Simulation summary

| Compound | Case | Functional | Remark | Result |
|---|---|---|---|---|
| H2O2* → OOH* + H* on Rh(111) with 2.5 nm⁻² of preadsorbed N,N'-dimethylacetamidinate | 1.57 nm² cell, Me-amd: N,N'-dimethylacetamidinate | optB88-vdW//rev-vdW-DF2 | the same calculation in rev-vdW-DF2 missed its lab check on clean surfaces' barriers; any barrier to entering the layer is left out; a reactant or product has no intact minimum | transition-state level on the energy profile, with the gas-phase reactant as zero -0.41 eV |
| reaction Ti(N(CH3)2)2Cl2* → Ti(N(CH3)2)2Cl* + Cl* on Si-terminated C54-TiSi2(111) precovered with 3.7 N(CH3)2 per nm² | 1.36 nm² cell | RPBE//rev-vdW-DF2 | the saddle has no imaginary mode on a rigid slab; the surface itself rearranges; the layer rearranges into a higher form than its reference, and a lower one may exist | transition-state level on the energy profile, with the gas-phase reactant as zero 4.21 eV |
| reaction (CH3)3CNH2* → CH3C(CH2)(CH3)NH2* + H* on Mo(110) with 1.1 toluene per nm² preadsorbed | 1.75 nm² cell | optB88-vdW//rev-vdW-DF2 | the same calculation in rev-vdW-DF2 missed its lab check on clean surfaces' barriers; any barrier to entering the layer is left out | transition-state level on the energy profile, with the gas-phase reactant as zero -0.54 eV |
| the reaction Cu(iPr-amd)* → Cu* + iPr-amd* on Al-terminated θ-CuAl2(001) precovered with 5.5 C2H5 per nm² | 1.83 nm² cell, iPr-amd: N,N'-diisopropylacetamidinate | rev-vdW-DF2 | this method missed its lab check on clean surfaces' barriers; the surface itself rearranges; the layer rearranges into a higher form than its reference, and a lower one may exist | transition-state level on the energy profile, with the gas-phase reactant as zero -1.07 eV; transition-state energy relative to that on the clean surface, both referenced to the gas phase 2.62 eV |
| the reaction HCOOH* → HCO* + OH* on Ru(10-15) precovered with 1.2 dmpd per nm² | 1.69 nm² cell, dmpd: 2,4-dimethylpentadienyl | rev-vdW-DF2 | this method missed its lab check on clean surfaces' barriers; any barrier to entering the layer is left out | transition-state level on the energy profile, with the gas-phase reactant as zero -0.78 eV |
| IrF6* dissociation to IrF5* + F* on B/Ir(111) with 21.3 B atoms/nm² | 1.03 nm² cell | optB88-vdW//rev-vdW-DF2 | the same calculation in rev-vdW-DF2 missed its lab check on clean surfaces' barriers; the surface itself rearranges; the search may have missed a lower arrangement of the layer | transition-state level on the energy profile, with the gas-phase reactant as zero -4.87 eV |
| Co(CO)3(NO)* → Co(CO)3* + NO* on Co-precovered, Si-terminated CoSi2(111) (5.4 Co/nm²) | 1.12 nm² cell | rev-vdW-DF2 | this method missed its lab check on clean surfaces' barriers | transition-state level on the energy profile, with the gas-phase reactant as zero -2.04 eV |
| decomposition of SiH2Cl2* to SiHCl2* + H* over silicon-terminated tetragonal WSi2(112) with preadsorbed tungsten (18.5 atoms/nm²) | 1.24 nm² cell | optB88-vdW//rev-vdW-DF2 | the same calculation in rev-vdW-DF2 missed its lab check on clean surfaces' barriers; the layer is metastable; only an estimate, as no saddle converged; a reactant or product has no intact minimum; further bonds break past the saddle | transition-state level on the energy profile, with the gas-phase reactant as zero -3.64 eV |
| reaction Ru(chd)(CO)3* → Ru(CO)3* + chd* on Al-terminated RuAl(100) precovered with 1.2 chd per nm² | 1.61 nm² cell, chd: 1,3-cyclohexadiene | r2SCAN+rVV10//rev-vdW-DF2 | the same calculation in rev-vdW-DF2 missed its lab check on clean surfaces' barriers; a lower path may have been missed; any barrier to entering the layer is left out; DFT didn't follow the whole path | transition-state level on the energy profile, with the gas-phase reactant as zero -0.62 eV |
| reaction Ni(EtCp)2* → Ni(EtCp)* + (EtCp)* on Al/Ni-terminated NiAl(110) precovered with 7.3 CH3 per nm² | 1.64 nm² cell | RPBE//rev-vdW-DF2 | the barrier may be too high, as the path starts above the reactants' lowest state; a lower path, on which other bonds change too, may exist | transition-state level on the energy profile, with the gas-phase reactant as zero 4.13 eV |
| the reaction SiH3CH3* → SiH2CH3* + H* on Co/Si-terminated CoSi(100) precovered with 3.4 CH2CHCH2 per nm² | 1.17 nm² cell | rev-vdW-DF2 | this method missed its lab check on clean surfaces' barriers; the barrier may be too high, as the path starts above the reactants' lowest state; the layer rearranges into a higher form than its reference, and a lower one may exist | transition-state level on the energy profile, with the gas-phase reactant as zero -0.35 eV; transition-state energy relative to that on the clean surface, both referenced to the gas phase 0.67 eV |
| decomposition of cyclo[C(CH3)(SiCl3)CHCHCHCH]* to (MeCp)* + SiCl3* over Sc/Si-terminated ScSi(010) (axis convention c < a < b) | - | RPBE//rev-vdW-DF2 | the path may rise further; the barrier may be far too high, as the path may not begin at the reactant's lowest pose; only an estimate, as no saddle converged | transition-state level on the energy profile, with the gas-phase reactant as zero 0.42 eV |